DFT results

4H-SiC, +2.4% biaxial strain in (0001), no Poisson relaxation by GFN1-xTB (tight binding) → E(ε) − E(0) 20.11 meV/atom, mean in-plane stress σ_∥ (positive = tensile) 11.29 GPa
Al3 Rh1 Ru5 Ti3 (P4mm, #99), uniaxial strain ∥ [100]: +1.5% by PET-OMat-S (machine-learned potential) → E(ε) − E(0) 2.616 meV/atom, uniaxial stress (tension positive) 3.887 GPa
ordered Ga0.5Al0.5Sb (R3m, #160), uniaxial strain ∥ [0001]: -0.75% by LDA → E(ε) − E(0) 0.496 meV/atom, uniaxial stress (tension positive) -0.756 GPa
PtSn4-type IrSn4, (001) plane strained biaxially by +0.75% by PBEsol (remark: doubtful) → E(ε) − E(0) 0.859 meV/atom
MgCu2-type ThRu2, +2% biaxial strain in (001), no Poisson relaxation by CHGNet 0.3.0 (machine-learned potential) → E(ε) − E(0) 8.792 meV/atom, mean in-plane stress σ_∥ (positive = tensile) 4.000 GPa
Al1 In1 N4 Y2 (P-4m2, #115), uniaxial strain ∥ [100]: -1% by PBE → E(ε) − E(0) 0.458 meV/atom, uniaxial stress (tension positive) -0.961 GPa
hexagonal Gd2O3 (P-3m1), +0.8% uniaxial strain along [0001] by SevenNet-0+D3(BJ) (machine-learned potential) → E(ε) − E(0) 0.308 meV/atom, uniaxial stress (tension positive) 0.891 GPa
Ge2 S1 Sn2 Te3 (Cm, #8), (010) plane strained biaxially by -1% by PET-MAD-S 1.6 (machine-learned potential) → E(ε) − E(0) 1.108 meV/atom, mean in-plane stress σ_∥ (positive = tensile) -0.633 GPa
ordered Ga0.5Al0.5 (R-3m, #166), (0001) plane strained biaxially by -3% by PET-OMAD-S (machine-learned potential) → E(ε) − E(0) 7.957 meV/atom, mean in-plane stress σ_∥ (positive = tensile) -2.776 GPa
As1 K2 Sb1 Sn2 (P3m1, #156), uniaxial strain ∥ [1-100]: +2% by PBE → E(ε) − E(0) 1.602 meV/atom, uniaxial stress (tension positive) 0.734 GPa
ordered W0.5Mo0.5O3, sheet, ε = +1.5% along the shortest lattice translation, zero transverse strain by MACE-MPA-0 (machine-learned potential) → E(ε) − E(0) 2.094 meV/atom, uniaxial stress as force per unit width (positive for tension) 2.477 N/m
InAl5N6 (Cm), -1.5% uniaxial strain along [100] by PET-OMAD-S (machine-learned potential) → E(ε) − E(0) 2.083 meV/atom, uniaxial stress (tension positive) -3.956 GPa
ordered Ge0.5Si2.5N4 (R-3m, #166), (0001) plane strained biaxially by -1.5% by PET-OMat-S+D3(BJ) (machine-learned potential) → E(ε) − E(0) 9.839 meV/atom, mean in-plane stress σ_∥ (positive = tensile) -12.73 GPa
Al1 B1 N2 (Cm, #8), uniaxial strain ∥ [010]: +4.5% by CHGNet 0.3.0 (machine-learned potential) → E(ε) − E(0) 21.29 meV/atom, uniaxial stress (tension positive) 17.44 GPa
As2 Se3, sheet, uniaxial Δa/a_0 = -0.8%, with a the shortest lattice vector by PBEsol → E(ε) − E(0) 0.111 meV/atom, uniaxial stress as force per unit width (positive for tension) -0.093 N/m
Ba1 Hg1 (Pm-3m, #221), +2% biaxial strain in (001), no Poisson relaxation by PBE (remark: doubtful) → E(ε) − E(0) 4.649 meV/atom